Compound & Symmetry & Case & Method & Remark & Result \\
\hline
ordered Hg$_{0.5}$Zn$_{0.5}$Te & P2, no. 3 & Ag$_{\mathrm{Hg}}$ (site 1 of 2), 1 of 6 replaced & hybrid DFT (HSE06) & - & theoretical widest gap in the density of states around E$_{F}$ 1.005 eV; theoretical energy gap between occupied and unoccupied states 0.000 eV \\
GaBPAs & R3m, no. 160 & -1.2% biaxial strain in the (0001) plane, indexed on the ordered cell & hybrid DFT (HSE06) & - & theoretical widest gap in the density of states around E$_{F}$ 1.253 eV; theoretical energy gap between occupied and unoccupied states 1.253 eV \\
Cd2STe & P3m1 & neutral Te-on-Cd antisite (site 4 of 6), 36-atom cell & DFT (r2SCAN) & - & theoretical widest gap in the density of states around E$_{F}$ 0.648 eV; theoretical energy gap between occupied and unoccupied states 0.648 eV \\
CsBe2I5 & C2 & neutral I vacancy (site 2 of 3), 32-atom cell & DFT (r2SCAN) & - & theoretical widest gap in the density of states around E$_{F}$ 2.574 eV; theoretical energy gap between occupied and unoccupied states 1.599 eV \\
Sc2CF2 & - & sheet & hybrid DFT (HSE06) & - & theoretical widest gap in the density of states around E$_{F}$ 1.885 eV; theoretical energy gap between occupied and unoccupied states 1.885 eV \\
Ca$_{2}$Ga$_{2}$O$_{5}$ & Ima2, no. 46 & Ge$_{\mathrm{O}}$ (4-fold site), 1 of 20 replaced & DD-r2SCANH & - & theoretical widest gap in the density of states around E$_{F}$ 3.138 eV; theoretical energy gap between occupied and unoccupied states 3.138 eV; net spin magnetisation per cell 2 μ_B; largest atomic spin magnetic moment 0.630 μ_B \\
high-temperature tetragonal NbPO$_{5}$ & - & Sn$_{\mathrm{Nb}}$, 1 of 4 replaced & r2SCAN+SOC & - & theoretical widest gap in the density of states around E$_{F}$ 3.478 eV; theoretical energy gap between occupied and unoccupied states 0.000 eV \\
Ni$_{2}$Mn$_{3}$O$_{8}$ & C2/m, no. 12 & Fe$_{\mathrm{Ni}}$, 1 of 8 replaced & HISS & doubtful & theoretical widest gap in the density of states around E$_{F}$ 2.332 eV \\